DFT results

[SevenNet-0 (machine-learned potential)] In2Te3 [#11], same cell size and shape as Sc2Te3 (remark: without LO-TO splitting): ω_max(Γ) = 131 cm^-1
[WC] HfTaGa [#46]: average DOS within approximately ±0.2 eV of the Fermi level = 0.413 states/eV per atom
[PET-OMat-S (machine-learned potential)] Zr2PdSi2 [#127]: stiffness matrix element C44 = 113.2 GPa, Poisson's ratio (Voigt–Reuss–Hill average) = 0.266, polycrystalline longitudinal sound velocity = 6.064 km s⁻¹, shear sound speed (polycrystalline) = 3.424 km s⁻¹, Debye temperature (elastic) = 440.1 K
[DFT-r2SCAN] TaPd2 [#139]: crystal density = 13.81 g/cm^3, mean distance to the closest neighbouring atom = 2.738 Å, cell length a = 3.355 Å, lattice constant c = 8.413 Å, Ta-site bond length averaged over the 14 nearest neighbours = 2.929 Å
[DFT-r2SCAN] Pb4Sn2S2TeSe3 [#5]: enthalpy of formation = -0.54 eV atom⁻¹
[DFT-HSE06] CrRh2 [#71] (remark: not the ground state; doubtful): shear sound speed (polycrystalline) = 3.395 km s⁻¹, Debye temperature (elastic) = 482.9 K
[DFT-HSE06] TiPt4Al [#65], (001) biaxial strain, ε = +2%: average DOS within approximately ±0.2 eV of the Fermi level = 0.340 states/eV per atom, strain energy Es = 7.247 meV atom⁻¹, ⟨σ∥⟩ (tension positive) = 3.521 GPa
[DFT-PBEsol] ScPdCuNi3 [R3m]: average DOS within approximately ±0.4 eV of the Fermi level = 1.181 states/eV per atom, polycrystalline shear modulus in the Voigt-Reuss-Hill approximation = 81.89 GPa, Young's modulus E in the Hill approximation = 213.2 GPa, maximum zone-centre vibrational frequency of the computational cell = 374.7 cm^-1, formation energy referenced to the F-43m phases of ScPdNi4 and ScPdCu4 = 4.570 meV atom⁻¹, Poisson's ratio (Voigt–Reuss–Hill average) = 0.302
[PET-MAD-S 1.6 (machine-learned potential)] Ge11C5 [#156]: average volume per atom = 17.2 A^3/atom
[DFT-HSE06] Ba3Tl2O6 [#139] (remark: doubtful: it includes the strain energy of another functional's geometry): enthalpy of formation = -1.74 eV atom⁻¹
[DFT-PBEsol] ordered W0.5Mo0.5 [#146]: average DOS within approximately ±0.2 eV of the Fermi level = 0.430 states/eV per atom
[PET-OMAD-S (machine-learned potential)] CaAu2GaAl [#119]: bulk elastic modulus = 78 GPa
[SOGGA11] MgPo [#216]: static relative permittivity = 8.1
[DFT-r2SCAN] BeZnSe2 [#160]: calculated E_gap = 2.90 eV
[DFT-r2SCAN] ordered Ba0.5Ca0.5Se [#166]: maximum zone-centre vibrational frequency of the computational cell = 206.6 cm^-1
[AM05] ScCoNiB2 [#119]: calculated E_gap = 0.00 eV